First-principles data

Q: What does PBE+D3(BJ) give for Nb2W2S3Se5 (#156) (remark: doubtful)?
A: The electronic DOS in a window of about ±0.4 eV centered on the Fermi energy is 0.369 states/eV per atom.